{"formula": "α-cristobalite SiO₂(101) surface with 4.9 single silanol groups per nm²", "case": "Cl atom (in CH4Cl2HfN; bonded to Hf; one of 2 alike) of the adsorbed product of the step O-HfCl3* + MeNH2 → O-HfCl2(NHMe)* + HCl (earlier: HfCl4 binds at O-H and loses Cl as HCl), surface concentration Γ = 0.61 nm⁻²", "xc": "r2SCAN ΔSCF on r2SCAN+rVV10 geometries", "remark": "not checked against measurements; the product may have lower forms", "Cl 2p3/2 binding energy shift relative to Cl bonded to Hf in gas-phase HfCl₄ [eV]": -1.42, "Cl 2p3/2 XPS shift due to initial-state effects, relative to Hf-bound Cl in HfCl₄ vapor [eV]": -0.88, "Cl 2p3/2 core-level shift minus its initial-state part, relative to Cl bonded to Hf in gas-phase HfCl₄ [eV]": -0.54}
{"formula": "underdense amorphous InGaZnO₄ of density 5.24 g/cm³", "case": "Ga atom (bonded to 5 O; 3.90 Å from the defect) at an O vacancy (charge +2; the missing O was bonded to 2 In and 2 Zn; nearest metals In at 2.4 Å, Zn at 2.4 Å, Zn at 2.5 Å, In at 2.7 Å and Ga at 3.4 Å)", "xc": "HSE06 on r2SCAN geometries", "remark": "such values missed their lab check; a learned potential made the glass", "C_Q (e²qQ/h) of ⁷¹Ga [MHz]": -9.7}
{"formula": "Sn_6 on clean α-Al₂O₃(0001)", "case": "unreacted on the surface", "xc": "GGA-PBEsol", "remark": "the same calculation in r2SCAN+rVV10 missed its lab check; the flat form isn't level", "energy of the heaped or upright form less the flat-lying form [eV]": -0.71}
{"formula": "amorphous In-Ga-Zn oxide (In:Ga:Zn = 1:3:2)", "case": "O atom (neighbours Ga at 1.84 Å (which has 4 O), Ga at 1.86 Å (5 O), Zn at 1.91 Å (5 O)), defect-free, quenched sample 3", "xc": "r²SCAN", "remark": "not checked against measurements; a learned potential made the glass", "O 1s binding energy shift without final-state effects, relative to the O average in the defect-free film [eV]": -0.22}
{"formula": "the gas-phase ion-pair formation e⁻ + SiF3(OAc) → SiF3⁻ + OAc⁺ (rearranged) + e⁻", "xc": "ωB97M-V//ωB97X-D3(BJ)", "remark": "not checked against measurements", "0 K thermochemical threshold energy [eV]": 10.55}
{"formula": "Cu(111) (clean surface)", "case": "inhibitor layer of chlorotrimethylsilane (bound by SiMe3Cl → SiC3H9* + Cl*), 1.48 nm² surface unit cell", "xc": "optB88-vdW//r2SCAN+rVV10", "remark": "r2SCAN+rVV10 missed its lab check on layers' densities and losses; this layer may not form", "differential reaction energy per molecule between coverages of 0 and 0.7 nm⁻² [eV]": -0.60, "differential reaction energy per molecule between coverages of 0.7 and 1.3 nm⁻² [eV]": -0.72, "differential reaction energy per molecule between coverages of 1.3 and 2 nm⁻² [eV]": -0.88, "differential reaction energy per molecule between coverages of 2 and 2.7 nm⁻² [eV]": 1.04}
{"formula": "a-InGaZnO (In:Ga:Zn = 1:3:6) with one O atom replaced by F", "case": "at EF = E_CBM, against ½F₂ and ½O₂", "xc": "HISS", "remark": "a learned potential made the glass; not checked against measurements; some of its traps are shallow in r2SCAN, and may ionise in a larger cell", "σ(E_f) over sites, q = -1 [eV]": 0.45}
{"formula": "the 180° domain wall on (010) in polar orthorhombic (Pca21) HfO2", "case": "with the tetragonal pattern kept and the polar layers shifted by half a cell, at -1% biaxial strain across the polar axis", "xc": "r2SCAN+rVV10", "remark": "not checked against measurements", "DW energy [mJ/m²]": 431.4, "coherent domain-wall motion barrier per step, with O kept in its cation tetrahedron [mJ/m²]": 129.9, "field that eliminates the Peierls barrier for rigid wall motion at 0 K, with oxygen retained in its cation tetrahedron [MV/cm]": 5.8, "ΔP across the wall (O staying in its cation tetrahedron) [μC/cm2]": 114.3, "lattice expansion perpendicular to the wall plane [pm]": 9}
{"formula": "O3 adsorbed on 4H-SiC(0001), with one H on each top Si atom", "case": "coverage 1.02 per nm², intact", "xc": "r2SCAN+rVV10", "remark": "at best metastable, as a reacted form is lower in r2SCAN+rVV10", "Bader charge on the adsorbate (net, positive for electron loss) [e]": -0.06, "E_vac(after adsorption) − E_vac(before adsorption) [eV]": 0.04}
{"formula": "W(110) (clean surface)", "case": "reaction MoCl5 → MoCl4* + Cl* at a full inhibitor layer of iodoethane (bound by EtI → C2H4* + I* + ½ H2; 2.7 per nm²), less one molecule per cell,, A = 1.48 nm², P = 10 Pa", "xc": "transition-state theory on r2SCAN+rVV10", "remark": "not checked against measurements; an unconfirmed saddle; the inhibitors move aside, over an unknown barrier; the product can fall back, so it assumes a further step that takes 1 s; the reference layer relaxed to a lower form; with estimated vibrations", "log10 of the net rate per site in s⁻¹ at 250 °C, for this reaction in the absence of competing ones": -0.8, "log10 of the net rate per site in s⁻¹ at 400 °C, for this reaction in the absence of competing ones": -0.4, "log10 of the net rate per site in s⁻¹ at 550 °C, for this reaction in the absence of competing ones": -0.1}
{"formula": "diamond cubic silicon", "case": "Ge diffusing interstitially, path: the lowest for long-range travel, charge 0", "xc": "GGA-PBEsol", "remark": "a rival form or path lies close; the same calculation in r2SCAN missed its lab check", "volume of migration, defined as +∂Em/∂p [Å3]": 1.4, "strain derivative of the migration barrier for biaxial strain in the (001) plane (tensile positive), minimum over orientations [meV/%]": -47, "strain derivative of the migration barrier for biaxial strain in the (001) plane (tensile positive), maximum over orientations [meV/%]": 38, "(∂Em/∂ε)_min over orientations, uniaxial stress along [110], tension positive [meV/%]": -62, "max. dE_m/dε over orientations (uniaxial stress ∥ [110], tensile ε > 0) [meV/%]": 40}
{"formula": "the gas-phase dissociative electron attachment e⁻ + ZrCl3(acac) → ZrCl3⁻ + acac", "case": "acac: acetylacetonato", "xc": "PBE0-D3(BJ)//ωB97X-D3(BJ)", "remark": "not checked against measurements; a ground state's spin is unsure", "0 K thermochemical threshold energy [eV]": 3.78}
{"formula": "oxygen vacancy near the a-HfO₂/a-In₃GaZn₂O₈ interface", "case": "6.4 Å into the amorphous In3GaZn2O8 from interface 1, total charge +1, reaction: H in the O vacancy → the vacancy + H on a nearby anion", "xc": "r²SCAN", "remark": "one path at one site in one model; only H's modes are counted; not checked against measurements", "zero-point energy correction to the forward activation energy, with hydrogen [eV]": -0.059, "zero-point energy contribution to the forward reaction barrier for deuterium [eV]": -0.042, "change in reverse barrier height due to zero-point energy, H case [eV]": -0.156, "ΔZPE of the reverse barrier with deuterium [eV]": -0.110, "change in reaction energy due to zero-point energy, for hydrogen [eV]": 0.097, "ZPE correction to ΔE_rxn with D in place of H [eV]": 0.068}
{"formula": "a-InGaZnO (In:Ga:Zn = 2:2:1)", "case": "O atom (bonded to 1 In, 1 Ga and 1 Zn at 1.83 to 2.13 Å) (the higher in coupling of 2 such), no defects, quench #1", "xc": "r²SCAN", "remark": "such values missed their lab check; a learned potential made the glass", "electric quadrupole coupling constant C_Q of the O-17 nucleus [MHz]": 5.37, "quadrupole asymmetry parameter η": 0.17}
{"formula": "a-InGaZnO (In:Ga:Zn = 4:2:3)", "case": "In atom (bonded to 5 O; 3.23 Å from the defect) at an O vacancy holding one H (charge +1; as H on metal; the missing O was bonded to 1 In, 1 Ga and 1 Zn; nearest metals Ga at 1.8 Å, In at 2.1 Å, Zn at 2.4 Å, In at 3.2 Å and Zn at 3.3 Å)", "xc": "LAK on r2SCAN geometries", "remark": "such values missed their lab check, which had only other elements; a learned potential made the glass; the sign means little, as η is near 1", "indium-115 quadrupolar coupling C_Q [MHz]": -132}
{"formula": "a-InGaZnO (In:Ga:Zn = 5:1:6)", "case": "Zn atom (bonded to 5 O; to 4 O without the defect; 3.89 Å from the defect) at interstitial H (charge -1; as H on metal; nearest metals In at 1.9 Å, In at 1.9 Å, In at 2.8 Å, Zn at 3.0 Å and Zn at 3.2 Å)", "xc": "HSE06 on r2SCAN geometries", "remark": "such values missed their lab check; a learned potential made the glass; usually not the lowest form at this charge", "electric quadrupole interaction constant C_Q(⁶⁷Zn) [MHz]": -18.5}